When reacted AlCl3 (split into AlCl2 (on O) and Cl (on Si)) on surface of dried amorphous SiO₂, with exposed Si atoms under strain and 1.4 free OH per square nanometre (adsorbed at a surface density of 0.69 × 10¹⁴ per cm²) is calculated with r2SCAN on r2SCAN+rVV10 geometries (remark: one small patch, and a learned potential made the glass; the surface is metastable, as it has a lower form; other products may be lower), the adsorbate-induced vacuum level shift relative to the adsorbate-free surface is 0.28 eV.